Simulation summary

Si-O bond cleavage in Si(OH)₃-OH by HF₂⁻ in aqueous solution, plus 2 explicit H2O, etchant conc. 1 M, proceeding associatively
functional: LC-ωPBE-D3(BJ)/SMD//B3LYP-D4
remark: this method missed its lab check
Gibbs free energy barrier at 25 °C (largest rise from the reactants or any preceding minimum): 48.4 kJ mol⁻¹
per-bond log10 TST rate (rate in s⁻¹) for 1 M etchant at T = 25 °C: 4.3

amorphous InGaO_x (In/Ga = 2/1), O atom (neighbours In at 2.14 Å (which has 6 O), In at 2.16 Å (5 O), In at 2.17 Å (6 O), In at 2.27 Å (5 O); 2.53 Å from the defect) at an O vacancy holding two H (charge 0; as two H on metals; the missing O was bonded to 1 In and 2 Ga; nearest metals Ga at 2.0 Å, Ga at 2.1 Å, In at 2.4 Å, In at 2.9 Å and Ga at 3.6 Å)
functional: r2SCAN ΔSCF
remark: not checked against measurements; a learned potential made the glass
O 1s chemical shift in binding energy, referenced to the average of all O sites in the defect-free film: -0.02 eV

amorphous SiO2 on amorphous InGaZnO4, O atom (bonded to 1 Ga at 1.92 Å, 2 Zn at 2.09 to 2.12 Å and 1 In at 2.17 Å; 2.8 Å from the defect's centre; 4.4 Å into the amorphous InGaZnO4 from the interface) at an O vacancy (charge 0; 2.2 Å into the amorphous InGaZnO4 from the interface) in a stack
functional: PBEsol ΔSCF on HSE06 geometries
remark: atoms' shifts narrowly missed their lab check; one small model of the interface
O 1s core-level shift relative to the same atom in the defect-free structure: -0.10 eV
initial-state part of the defect-induced O 1s BE shift (same atom, with vs. without the defect): 0.09 eV
final-state contribution to the O 1s core-level shift relative to the same atom without the defect: -0.19 eV

gas-phase dissociative ionization e⁻ + PH2(hmds) → PH(hmds) + H⁺ + 2 e⁻, hmds: bis(trimethylsilyl)amido
functional: PBE0-D3(BJ)//ωB97X-D3(BJ)
remark: not checked against measurements
thermochemical threshold at 0 K: 16.67 eV

m-HfO₂(010) with TiN(001) top and bottom electrodes, N atom (bonded to 5 Ti at 2.06 to 2.15 Å; 2.5 Å from the defect's centre; 2.1 Å into the electrode from the electrode's outer plane) at Al on Ti's site (0.4 Å outside the electrode's outer plane) in a stack
functional: PBEsol ΔSCF on r2SCAN geometries
remark: atoms' shifts narrowly missed their lab check; one small model of the interface; the stack has a lower, rebuilt form
N 1s CEBE (zero at E_F, scale calibrated to one measured line): 396.99 eV
N 1s core-level shift relative to the mean binding energy inside the defect-free electrode: -0.27 eV
initial-state contribution to the N 1s core-level shift relative to the mean line position inside the electrode without the defect: -0.27 eV
final-state contribution to the N 1s core-level shift relative to the mean line inside the electrode without the defect: 0.00 eV

monoclinic hafnium oxide [P2₁/c, #14], defect pair of Sn on the Hf site and Y on the Hf site, charge 0, spin 1/2, about C1 symmetry, nucleus: Y with 7 O at 2.15 to 2.39 Å, part of the defect, 4.5 Å from the atom with the most spin
functional: HSE06
spin-up minus spin-down electron count in the atom's Voronoi cell: 0.009 electrons
N_s↑ − N_s↓ in the atom's PAW sphere: 0.002 electrons
p-projected spin magnetization within the atom's PAW sphere: 0.011 electrons
N_d↑ − N_d↓ in the atom's PAW sphere: 0.005 electrons
f-projected spin magnetization within the atom's PAW sphere: 0.002 electrons

Mg₃CdTe₄ [P-43m, #215], Ru on the Mg site, atomically ordered alloy
functional: r2SCAN+rVV10 with HSE06 band edges
highest stable charge q: 2 e
lowest stable charge state: -1 e

atomic chlorine adsorbed on the Si–Ti-terminated (0001) surface of Ti₅Si₃, Cl at 2.1 at./nm², strongest binding site
functional: RPBE on rescaled rev-vdW-DF2 geometries
remark: the same calculation in rev-vdW-DF2 missed its lab check on pure metals
E_ads of Cl vs. HCl(g) − ½ H₂(g), negative if exothermic: -2.27 eV

Ti2CN [I41/amd], Cr migration by the vacancy mechanism, an ordered alloy, on Ti's site, paired with a vacancy of Ti
functional: r²SCAN
remark: not checked against measurements
binding energy of the solute–vacancy pair (positive values mean binding): 0.14 eV

wurtzite ZnO [P63mc], S on O's site next to S on O's site, charge +1, spin 1/2, about Cs symmetry, nucleus: S with 4 Zn at 2.27 to 2.34 Å, part of the defect and with the most spin, mean of 2 alike
functional: HSE06
remark: this charge is never the stable one; the isotropic part lacks core polarization
isotropic ³³S hyperfine constant: 31.5 MHz
uniaxial hyperfine constant (A∥ − a)/2 of sulfur-33: 38.4 MHz

deposition of W(s) from WCl₅(g) and 5/4 CH₃OH(g), releasing 5/4 CO(g) and 5 HCl(g)
functional: optB88-vdW//rev-vdW-DF2
remark: this method missed its lab check, putting depositions too far uphill
reaction energy from total electronic energies: 2.92 eV
ΔG at 200 °C with each gas at 1 bar: -0.11 eV
ΔG at 300 °C with each gas at 1 bar: -0.63 eV
ΔG at 400 °C with each gas at 1 bar: -1.15 eV

wurtzite aluminum nitride [P6₃mc, #186], defect pair of O on the N site and Y on the Al site, charge 0, spin 1/2, about C1 symmetry, nucleus: Al with 4 N at 1.86 to 1.90 Å, 3.09 Å from the atom with the most spin
functional: r2SCAN on HSE06 geometries
remark: this charge is never the stable one; the sign means little, as η is near 1
²⁷Al nuclear quadrupole coupling constant (NQCC): 2.15 MHz

amorphous In-Zn oxide (In:Zn = 2:1), In atom (bonded to 6 O at 2.08 to 2.29 Å), defect-free, quenched sample 3
functional: LAK on r2SCAN geometries
remark: such values missed their lab check, which had only other elements; a learned potential made the glass
¹¹⁵In NQCC (C_Q): -151 MHz

the aqueous cleavage of the Si-O bond of SiF3-OAl(OH)2(H2O) (a cluster model of a silicate of Al) by water, 3 further explicit waters, in pure water, associative path
functional: ωB97M-V/SMD//B3LYP-D4
remark: this method missed its lab check; includes the metal's uptake of water; the metal may hold too few waters; forms with a further bridge, which can be much lower, were left out
ΔG of the reactant complex vs. separated reactants (25 °C): -14.9 kJ mol⁻¹
ΔG_TS1 referenced to the separate reactants (Si–O bond making and H transfer, T = 25 °C): 14.4 kJ mol⁻¹
G(first intermediate, adduct) − G(separated reactants) at 25 °C: -13.4 kJ mol⁻¹
free energy of the hydrogen-transfer transition state TS2 with respect to the isolated reactants at 25 °C: 14.8 kJ mol⁻¹
relative Gibbs energy of the adduct INT2 (25 °C, separated reactants as zero): 7.2 kJ mol⁻¹
Gibbs free energy of TS3 (Si-O bond cleavage) relative to the separated reactants at 25 °C: 26.7 kJ mol⁻¹

thermal ALD of CuAl on Al/Cu-terminated η2-CuAl(001) (axes b < c < a) from [Cu(iPr-amd)]2, then Al(CH3)2Cl, then H2, doses: 10 Pa for 2 s then 100 Pa for 10 s then 100 Pa for 10 s, with 5 s purges, iPr-amd: N,N'-diisopropylacetamidinate
functional: a mean-field microkinetic model on r2SCAN+rVV10//rev-vdW-DF2 (worse than guessing on published processes)
remark: this model missed its lab check; growth from the precursor alone may be false; the precursor already loosens a ligand as it lands; the model has no sink for the precursor's carbon, so any that stays limits growth; saturation is unsure, as dense layers rebuild the surface; no growth of CuAl, with solid C favoured; that may be false, as this functional puts deposition too far uphill; the co-reactant alone keeps depositing its own metal; not yet steady
net Al gain per ALD cycle at a substrate temperature of 300 °C: 0.44 atoms/nm²
net Cu gain per ALD cycle at a substrate temperature of 300 °C: 0.0050 atoms/nm²

orthorhombic perovskite lead zirconate [Pbam, #55], As interstitial
functional: HSE06
remark: a lower state may be missing; a further charge may be stable; this method missed its lab check
highest stable charge q: 5 e
lowest stable charge state: -3 e